Hf substituting for W (site 2 of 2) in W2Mo7Pt3 (space group Pm, No. 6) (substitution level 1/4) was studied in hybrid DFT (HSE06), where its density of states within about 0.4 eV of the Fermi energy equals 0.639 states/eV per atom.
Within optPBE-vdW, a neutral vacancy on the As sublattice in Ti2NAs (space group P6_3/mmc, No. 194) (32 atoms per supercell) is found to have a density of states within about 0.4 eV of the Fermi energy of 0.470 states/eV per atom.
Within DFT (LDA), Y6Si2SbTe3 (space group P-1, No. 2) is found to have a density of states within about 0.4 eV of the Fermi energy of 0.258 states/eV per atom.
Within MS1, Ti substituting for Ca in SrCaCuGe2Si (space group Fmmm) (1 in 4) is found to have a density of states within about 0.4 eV of the Fermi energy of 0.224 states/eV per atom, a spin polarization ratio near the Fermi energy of 1.73 %, a net spin magnetization integrated over the cell of 1.854 Bohr magnetons and a highest spin moment of any atom of 1.387 Bohr magnetons.
IrCoNi4Al6 (space group I4mm, No. 107) was studied in DFT (LDA), where its density of states within about 0.4 eV of the Fermi energy equals 0.482 states/eV per atom.
Within HISS, a neutral Rh-on-Au antisite (site 2 of 2) in YRhAu2 (space group I-4m2, No. 119) (32 atoms per supercell) is found to have a density of states within about 0.4 eV of the Fermi energy of 0.324 states/eV per atom.
Within DFT (r2SCAN), Hf substituting for Zr in gamma-zirconium monohydride (12.5% Hf doping) is found to have a density of states within about 0.4 eV of the Fermi energy of 0.484 states/eV per atom.
Within HSEsol, Li substituting for Si (next to 1 C) in Ge5Si2C9 (space group Pm) (25% Li) is found to have a density of states within about 0.4 eV of the Fermi energy of 0.102 states/eV per atom.
A neutral Sc-on-In antisite in MgSc2In (space group Cmcm, No. 63) (32 atoms per supercell) was studied in DFT (r2SCAN), where its density of states within about 0.4 eV of the Fermi energy equals 0.869 states/eV per atom.
A neutral Sr vacancy in SrAg2Al5 (space group Immm) (32-atom cell) was studied in hybrid DFT (HSE06), where its density of states within about 0.4 eV of the Fermi energy equals 0.257 states/eV per atom.
S substituting for O in rutile VO2 (space group P42/mnm) (1 in 16) was studied in hybrid DFT (HSE06), where its density of states within about 0.4 eV of the Fermi energy equals 0.002 states/eV per atom, its net spin magnetization integrated over the cell equals 8 Bohr magnetons and its highest spin moment of any atom equals 1.178 Bohr magnetons.
A neutral vacancy on the Nb sublattice in Hf2NbAg (space group P4/mmm, No. 123) (32 atoms per supercell) was studied in HSEsol, where its density of states within about 0.4 eV of the Fermi energy equals 0.827 states/eV per atom.
Pd substituting for Ni (5-fold site) in TiNi2Si3 (space group I4/mmm, No. 139) (substitution level 1/16) was studied in DFT-PBEsol (remark: doubtful: it relaxed to a cell whose proportions differ from the given one's by over 8%), where its density of states within about 0.4 eV of the Fermi energy equals 0.453 states/eV per atom.
A neutral vacancy on the Al sublattice in PdCuAl2 (space group P4/mmm, No. 123) (32 atoms per supercell) was studied in r²SCAN+SOC, where its density of states within about 0.4 eV of the Fermi energy equals 0.241 states/eV per atom.
A neutral Al-on-Ni antisite (site 2 of 3) in Sr2Ni4AlGe3 (space group P-4m2, No. 115) (30 atoms per supercell) was studied in DFT (r2SCAN), where its density of states within about 0.4 eV of the Fermi energy equals 0.608 states/eV per atom.
A neutral vacancy on the Pt sublattice (site 2 of 5) in RuPt14Pd (space group P4/mmm, No. 123) (32 atoms per supercell) was studied in r²SCAN+SOC, where its density of states within about 0.4 eV of the Fermi energy equals 1.351 states/eV per atom.
Al substituting for Co (site 2 of 3) in Ti2Co3Sn2 (space group R3m) (1 in 12) was studied in DFT (LDA), where its density of states within about 0.4 eV of the Fermi energy equals 0.656 states/eV per atom, its spin polarization ratio near the Fermi energy equals 11.21 %, its net spin magnetization integrated over the cell equals 6.386 Bohr magnetons and its highest spin moment of any atom equals 0.932 Bohr magnetons.
I substituting for Cl (next to 1 Cu) in Cs2PdCuCl6 (space group I4/mmm) (1 in 24) was studied in DFT (r2SCAN), where its density of states within about 0.4 eV of the Fermi energy equals 0.269 states/eV per atom.
A neutral vacancy on the Mo sublattice (site 3 of 3) in Ta6Mo5Co (space group Immm, No. 71) (24 atoms per supercell) was studied in r²SCAN+rVV10, where its density of states within about 0.4 eV of the Fermi energy equals 0.655 states/eV per atom.
Within HSE12s, Nb substituting for W (15-fold site) in W3CoB3 (space group Cmcm) (1 in 18) is found to have a density of states within about 0.4 eV of the Fermi energy of 0.318 states/eV per atom.
Within DFT-PBEsol, TiNbMo5 (space group Fmm2, No. 42) is found to have a density of states within about 0.4 eV of the Fermi energy of 0.810 states/eV per atom.
Within r²SCAN+rVV10, Sb substituting for Nb (site 2 of 3) in Nb3WSeTe7 (space group Cm) (1 in 9) is found to have a density of states within about 0.4 eV of the Fermi energy of 0.568 states/eV per atom.
Within DFT-PBEsol, Zr4GaC3 (space group P6_3/mmc, No. 194) is found to have a density of states within about 0.4 eV of the Fermi energy of 0.245 states/eV per atom.
Within SG4, La4NP2Sb (space group Cmcm, No. 63) is found to have a density of states within about 0.4 eV of the Fermi energy of 0.203 states/eV per atom.